Calculated properties

Task: estimate the RPBE result for ordered GaAs₀.₂₅P₀.₇₅ (#215) (remark: doubtful: it includes the strain energy of another functional's geometry).
Answer: mixing enthalpy with respect to F4̄3m GaAs and F4̄3m GaP 7.334 meV atom⁻¹